crystal  symmetry  system  method  result
NbCoGe  F-43m  (110)-oriented surface, thickness t = 10.0 Å  HISS  calculated smallest direct gap 0.507 eV
HgAlSCl  P3m1  -  HISS+SOC  calculated smallest direct gap 2.614 eV; hole mass (harmonic mean over directions) 0.554 m_e
Rb2AgTaS4  Fddd  (010)-oriented surface, thickness t = 16.9 Å  PBEsol  calculated smallest direct gap 1.887 eV
CdSbI  P21/m  -  HISS+SOC  calculated smallest direct gap 0.831 eV
Ca5ZnO6  C2/m  (010)-oriented surface, thickness t = 14.9 Å  HISS  calculated smallest direct gap 3.615 eV
TeSe2  C2/m  sheet, 3 layers  GW (G0W0@r²SCAN)  calculated smallest direct gap 1.810 eV
CsRbAu2  Amm2  (110)-oriented surface, thickness t = 12.1 Å  HSE06  calculated smallest direct gap 0.924 eV
Cd2HgS3  P3m1  -  PBE0@PBE  calculated smallest direct gap 1.975 eV
BeZn3Te4  I-42m  (100)-oriented surface, thickness t = 6.0 Å  HISS  calculated smallest direct gap 1.461 eV
Na2HfI6  R-3  freestanding sheet, number of layers: 3  HSE06+D3  calculated smallest direct gap 3.372 eV
InGa2Al2N5  I4mm  (110)-oriented surface, thickness t = 6.4 Å  HSE12  calculated smallest direct gap 2.339 eV
Mg3MoN3  Cmcm  (001)-oriented surface, thickness t = 4.4 Å  HSE06  calculated smallest direct gap 0.693 eV